At the r2SCAN+rVV10 level, (tert-butyl)(dimethylamino)dimethylsilane adsorbed on pristine (100) surface of TiN (supercell area of 1.16 nm²) shows a nearest-neighbour distance from the molecule's N to surface Ti of 2.68 Å, a relative lengthening of the molecule's most elongated Si-N bond upon adsorption of 3 % and a net Bader charge on the adsorbed molecule of -0.07 e.